DFT results

CH2CHCHO* + O* → CH2CHCO* + OH* on Ru(0001) was studied in harmonic transition-state theory on optB88-vdW//rev-vdW-DF2 (remark: the same calculation in rev-vdW-DF2 missed its lab check on barriers), where its log10 of the site-normalized forward rate constant in s⁻¹ at unit coverages, 200 °C equals -2.3, its log10 of the site-normalized forward rate constant in s⁻¹ at unit coverages, 300 °C equals 0.4, its log10 of the site-normalized forward rate constant in s⁻¹ at unit coverages, 400 °C equals 2.2 and its log10 of the reverse rate coefficient in s⁻¹ per surface site at 300 °C, for unit coverages of the reacting species equals 4.0.
Within transition-state theory on r²SCAN+rVV10, the reaction Ru(tmm)(CO)3 → Ru(CO)3* + tmm* (Ru(tmm)(CO)3 = tricarbonyl(trimethylenemethane)ruthenium) on model Ru native oxide: disordered RuO2 overlayer on Ru(0001), 3.8 OH per nm² (surface cell area 1.57 nm², p = 10 Pa) (remark: this method missed its lab check on sticking probabilities; includes a change of the surface's moments; one patch of a glass that a learned potential made; the adsorbed molecule has a nearly broken bond; with estimated vibrations) is found to have a log10 of the attempt frequency for reaction from the adsorbed state in s⁻¹ at 250 °C of 14.5 and a log10 of the forward rate constant from the adsorbed state (s⁻¹) at 250 °C of -4.3.
Within HSE06, a defect pair of the hydrogen interstitial and the oxygen self-interstitial in α-quartz SiO2 (N↑ − N↓ equivalent to 1 μB at q = 0 and 0 μB at q = -1, higher-lying local minimum at q = 0) (remark: one vibration describes it poorly; such values missed their lab check) is found to have a Huang–Rhys factor in charge state 0, starting from the geometry of charge state -1 of 37, an effective harmonic phonon energy of the q = 0 potential energy curve in the 0/-1 configuration coordinate diagram of 37 meV, a Huang–Rhys factor in charge state -1, starting from the geometry of charge state 0 of 55, an effective harmonic phonon energy of the q = -1 potential energy curve in the 0/-1 configuration coordinate diagram of 40 meV and an emission FWHM at 0 K for electron capture in charge state 0 of 0.52 eV.
A fluorine-for-phosphorus substitution in zinc-blende BP (defect charge +1, spin moment 1 μB, off-site F configuration, n_def = 1×10²⁰ cm⁻³, scattering by free carriers excluded) was studied in HSE06 (partly with r²SCAN force constants) + T-matrix and Boltzmann transport (remark: the same calculation in r2SCAN missed its lab check on dopants that give free carriers; leaves out scattering by the defect's spin or reorientation; from a small supercell, whose images affect the defect strongly), where its avg. phonon-defect scattering rate (ΔM only, f = 1.5 THz) equals 0.0049 ns⁻¹, its avg. phonon-defect scattering rate (ΔM only, f = 2 THz) equals 0.016 ns⁻¹, its avg. phonon-defect scattering rate (ΔM only, f = 3 THz) equals 0.082 ns⁻¹, its avg. phonon-defect scattering rate (ΔM only, f = 4 THz) equals 0.27 ns⁻¹, its avg. phonon-defect scattering rate (ΔM only, f = 6 THz) equals 1.7 ns⁻¹ and its avg. phonon-defect scattering rate (ΔM only, f = 8 THz) equals 8.7 ns⁻¹.
Within r²SCAN molecular dynamics, one impact of a neutral 50 eV Ar atom on clean W(110) surface (incident along the normal, on a line that passes 0.87 Å from W at the top and 0.84 Å from W 2.1 Å below the top, slab at 0 K) (remark: not checked against measurements; one trajectory, not a mean) is found to have a final count N_broken of broken slab bonds of 0.00.
Within r²SCAN+rVV10, yttrium-doped zinc blende Al0.75Sc0.25N, 2.08 at.% on the cation sublattice (no applied stress, one SQS realization with cell contents Al35Sc12YN48) is found to have an effective coordination number (ECN) of N of 3.8 and a mean bond length around N of 1.940 Å.
Within scalar-relativistic r²SCAN, the F + Xe system (two neutral atoms in free space) (unrestricted formalism, lowest electronic state obtained) is found to have a Nα − Nβ at R = 1.8 Å of 1, a Nα − Nβ at R = 2 Å of 1 and a Nα − Nβ at R = 2.2 Å of 1.
S diffusion along the Σ5 (210)[001] symmetric tilt grain boundary in fcc Cu was studied in RPBE (remark: the same calculation in r2SCAN missed its lab check), where its activation energy Q for diffusion parallel to [001], incl. any defect formation equals 0.64 eV, its activation energy Q for diffusion parallel to [1-20], incl. any defect formation equals 1.08 eV, its activation energy difference relative to bulk diffusion, along the easiest direction equals -0.64 eV and its activation enthalpy of s·δ·Dgb relative to volume diffusion, lowest-energy direction equals -1.61 eV.
Within r²SCAN+rVV10, (dimethylamino)trimethylsilane adsorbed on Mo(110)-(2×1)-O (0.5 ML, threefold hollow sites) (cell footprint 1.12 nm²) is found to have a dipole moment change per cell upon adsorption (positive end outward = positive) of 0.61 e Å, an adsorbate-induced work function shift of -0.98 eV, a ZPE correction to the adsorption energy of 0.07 eV and a harmonic adsorption entropy at 250 °C and 1 bar of -211 J/(mol K).
Within DD-PBE0 on HSE06 geometries, a germanium-for-silicon substitution in sinoite (Si2N2O) (charge -1, spin 1/2, about C1 symmetry, nucleus: N with 2 Si at 1.69 to 1.70 Å and 1 Ge at 1.89 Å, 1.89 Å from the atom with the most spin) (remark: this charge is never the stable one) is found to have a ¹⁴N isotropic hyperfine coupling constant of 24.8 MHz, a nitrogen-14 anisotropic hyperfine parameter (A∥ − a)/2 of 2.07 MHz, a ¹⁴N nuclear quadrupole coupling constant of -2.40 MHz and a Voronoi spin population of the atom of 0.046 electrons.
A substitutional nitrogen atom in diamond (C) (energetically preferred configuration in each charge state) was studied in HSE06, where its relaxation volume at charge +1, Fermi level at the top of the valence band equals -0.3 Å³, its relaxation volume at charge +1, Fermi level at the bottom of the conduction band equals 0.5 Å³, its dE_f/dε_∥ ((001) biaxial strain, tension positive, charge state +1, EF = E_VBM) equals 17 meV/% and its strain sensitivity of the charged-state formation energy at the VBM, q = +1, uniaxial tensile stress along [110], signed per unit tensile strain equals 8 meV/%.
the reaction Ir(CH2CHCH2)* + H* → Ir* + CH3CHCH2* on Si-terminated IrSi(011) (axes b < a < c) was studied in RPBE//rev-vdW-DF2 (remark: the saddle is only one stage's, and another may be higher; the barrier may be far too high, as the path may not begin at the reactant's lowest pose; DFT didn't follow the whole path), where its reaction barrier referenced to the separately adsorbed reactants equals 1.66 eV.
Within CCSD(T)//ωB97X-D3(BJ), the gas-phase dissociative ionization e⁻ + CH3CO → CMe + O⁺ + 2 e⁻ (parent molecule: acetyl radical) (remark: not checked against measurements) is found to have a thermochemical onset at 0 K of 21.25 eV.
Within LDA, wz-GaN:Zn,Ta with 33.3% Zn and 16.7% Ta as percentages of all cation sites (no applied stress, one SQS realization with cell contents Ga24Zn16Ta8N48) (remark: not checked against measurements) is found to have a cell parameter a of 3.228 Å and a c of 5.158 Å.
the bond scission of adsorbed CHCO that gives CHC* and O* on iridium (211) was studied in harmonic transition-state theory on RPBE//rev-vdW-DF2, where its log10(kf/s⁻¹) at 200 °C equals -5.0, its log10(kf/s⁻¹) at 300 °C equals -1.8, its log10(kf/s⁻¹) at 400 °C equals 0.5 and its log10 of the reverse rate coefficient in s⁻¹ per surface site at 300 °C, for unit coverages of the reacting species equals -7.7.
Within r2SCAN, an In atom (bonded to 5 O; 3.64 Å from the defect) at an O vacancy holding one H (charge +1; as H on metal; the missing O was bonded to 1 In, 1 Ga and 2 Zn; nearest metals Ga at 1.9 Å, In at 2.2 Å, Zn at 2.3 Å, Zn at 2.5 Å and Zn at 3.6 Å) in non-crystalline InGaZnO4 formed by cooling at 270 kelvin per picosecond (remark: not checked against measurements; a learned potential made the glass; includes a lasting rearrangement of the glass; without the cell's charged background, about 0.2 eV higher per unit of positive charge; with the core hole its sign may differ) is found to have an initial-state In 1s core-level binding energy shift relative to the In average in the defect-free film of 0.15 eV and an In 1s binding energy shift in the initial-state approximation, relative to the same atom without the defect of 0.09 eV.
Within ωB97M-V/SMD//B3LYP-D4, the aqueous cleavage of the Si-Ge bond of SiH2(OH)-Ge(SiH3)3 (a cluster model of SiGe) by HF2⁻ (3 further explicit waters, etchant at 1 mol/L, associative path) (remark: this method missed its lab check; no saddle was found, so a constrained structure stands in for it) is found to have an Eel(TS1, Si-F formation) − Eel(separated reactants) of 7.0 kJ mol⁻¹.
Within PBE0-D3(BJ), the gas-phase reaction AlH3(C2H4) → AlH3 + C2H4 is found to have an interatomic distance from aluminum to the carbon atom of the leaving ligand in the reactant of 2.501 Å, a sum of Wiberg-Mayer bond orders to the leaving ligand of 0.36, a Σq_Bader over the atoms of the leaving ligand, reactant state of -0.01 e and an unrelaxed electronic dissociation energy of 68 kJ mol⁻¹.
Within ωB97M-V//PBE0-D3(BJ), the gas-phase reaction Ni(C5Me5)2 → Ni(C5Me5) + C5Me5 (remark: not checked against measurements; a ground state's spin is unsure) is found to have a bond dissociation enthalpy (BDE) at 298 K of 350.1 kJ mol⁻¹, a Gibbs free energy change of the reaction at 298 K and 1 bar of 281 kJ mol⁻¹, a Gibbs free energy change of the reaction at 500 K and 1 bar of 232 kJ mol⁻¹ and a Gibbs free energy change of the reaction at 700 K and 1 bar of 183 kJ mol⁻¹.
monoclinic P21/c HfO2 with 3.12% cation-site Mg doping and 1.56% of O sites vacant for charge compensation (epitaxially strained to the (111) plane of the polar phase at -2% biaxial strain, in its own lowest-energy orientation, single Hf31MgO63 SQS) was studied in LDA (remark: not checked against measurements; the monoclinic phase is strongly distorted), where its computed bandgap (counting any defect levels) equals 3.98 eV.
monoclinic P21/c Hf0.5Zr0.5O2 with 6.25% cation-site Al doping and 1.56% of O sites vacant for charge compensation (epitaxially strained to the (111) plane of the polar phase at +1% biaxial strain, in its own lowest-energy orientation, single Hf15Zr15Al2O63 SQS) was studied in PBEsol (remark: not checked against measurements; the monoclinic phase is strongly distorted; linear only in small fields), where its one third of the trace of the static dielectric tensor at fixed strain equals 32.8, its strain-clamped static permittivity along the film normal, long axis at ~55° and twofold axis at ~55° to the normal, normal within its acute angle equals 25.0, its lowest principal clamped static permittivity ε^S equals 18.6, its intermediate principal static dielectric constant at constant strain equals 26.5 and its highest principal static k value at fixed strain equals 53.2.
SiH2Cl2 adsorbate on hydroxylated hexagonal wurtzite ZnO(10-10) with surface densities of 3.0 nm⁻² terminal OH, 3.0 nm⁻² bridging OH and 3.0 nm⁻² H2O (coverage 0.75 per nm², reacted: split into SiOH3Cl (with OH from the surface, unbound) and Cl (on Zn), 1 Si-Cl bond opened) was studied in RPBE-D3//r²SCAN+rVV10 (remark: not checked against measurements; other products may be lower), where its reactive chemisorption energy, gas-phase reference (negative = exothermic) equals -1.40 eV.
(0001)-oriented WZ AlN between two shorted SrIrO3(001) electrodes terminated by IrO2 planes (8 cation planes thick, cubic perovskite SrIrO3 strained to fit the film, single domain) was studied in r²SCAN+rVV10 (remark: not checked against measurements; an electrode reconstructed; an interface reacted), where its out-of-plane electric field Ez inside the film (negative if antiparallel to P) equals -2.8 MV/cm.
SiIN(C(CH3)(NCH3))(CH3)_ad → Me-amd_ad + SiI_ad at the Si-terminated (011) surface of MnP-structured RhSi (b < a < c) (Me-amd: N,N'-dimethylacetamidinate) was studied in rev-vdW-DF2 (remark: not checked against measurements), where its energy change of the surface reaction, each species adsorbed on its own equals 0.42 eV.
Within HSE06 on r²SCAN+rVV10 geometries, a t-ZrO2 (100) slab in vacuum (P42/nmc, 8 cation layers) (3.6 × 3.6 × 5.2 Å cell setting, +3% equibiaxial strain, adsorbate-free) (remark: not checked against measurements; the film left that phase as it relaxed, and what it became depends on the search; the k-mesh can miss a band edge) is found to have an average ionization potential of the two surfaces of 6.88 eV, a mean electron affinity of the two faces of 1.60 eV and a computed bandgap (counting any surface states) of 5.28 eV.
the gas-phase reaction Ti(OEt)4 → Ti(OH)(OEt)3 + C2H4 was studied in CCSD(T)//PBE0-D3(BJ) (remark: not checked against measurements), where its single-step enthalpy barrier at 298 K equals 263.2 kJ mol⁻¹.
aqueous Si–N hydrolysis assisted by H3PO4 at the Si(OH)-NH corner site of a Si4(NH)6 cage cluster model of silicon nitride with the remaining corners capped by H (3 additional explicit H₂O, etchant at 1 mol L⁻¹, associative reaction path) was studied in LC-ωPBE-D3(BJ)/SMD//B3LYP-D4 (remark: this method missed its lab check; ωB97M-V's Si-N barriers are far below those from measured etch rates), where its Gibbs energy of activation at 25 °C taken as the largest increase from the reactants or any preceding minimum equals 52.3 kJ mol⁻¹ and its log₁₀(k_TST/s⁻¹) per bond (25 °C, [etchant] = 1 M) equals 3.6.
the aqueous oxidation of the Ge-Ge bond of GeH2(GeH3)-GeH3 (a cluster model of germanium) by H2O2 with NH3 (+3 explicit H2O, [preassociated etchant] = 1 M, one-step oxidation) was studied in ωB97M-V/SMD//B3LYP-D4 (remark: this method missed its lab check), where its G(reactant complex) − G(separated reactants) at 25 °C equals 24.0 kJ mol⁻¹ and its relative Gibbs energy of the post-reaction complex (25 °C, separated reactants as zero) equals -319.7 kJ mol⁻¹.
the gas-phase reaction Al(N(CH3)2)2I → Al(N(CH3)2)I + N(CH3)2 was studied in a collision-limit estimate on r²SCAN-D4//PBE0-D3(BJ) with Lindemann falloff (remark: not checked against measurements), where its log10 of the upper-bound first-order rate constant (s⁻¹) at 300 °C under 100 Pa of N2 equals -10.9.
Within CCSD(T)//ωB97X-D3(BJ), the gas-phase ion-pair formation e⁻ + HfF2 → HfF⁺ + F⁻ + e⁻ (remark: not checked against measurements; the spin-orbit correction may lower a closed shell slightly too much) is found to have a thermochemical onset at 0 K of 10.68 eV.
An O atom (bonded to 4 In; 2.78 Å from the defect) at an O vacancy (charge +2; the missing O was bonded to 2 In and 1 Ga; nearest metals In at 2.4 Å, In at 2.5 Å, Ga at 3.0 Å, In at 3.2 Å and Ga at 3.4 Å) in indium gallium oxide (amorphous, 3 In per 1 Ga) was studied in r2SCAN (remark: such values missed their lab check; a learned potential made the glass), where its C_Q(¹⁷O) equals -3.05 MHz and its quadrupolar asymmetry equals 0.52.
A surface Ni atom (bonded to H, 6 Al and 4 Ni, and to Si of the adsorbate; level with the adsorbate-free surface's top heavy atom; one of 2 alike) beside intact adsorbed Si2H6 on bare NiAl(110) (coverage 1.08 per nm²) was studied in r²SCAN+rVV10 (remark: partly dissociated, with a bond stretched by over 18%), where its d_Ni-H equals 1.56 Å, its d_min(Ni–Al) equals 2.50 Å, its maximum Ni–Al bond length equals 2.56 Å, its length of the shortest nickel–nickel bond equals 2.85 Å, its maximum Ni–Ni bond length equals 2.92 Å and its nickel–silicon bond distance to the adsorbate equals 2.32 Å.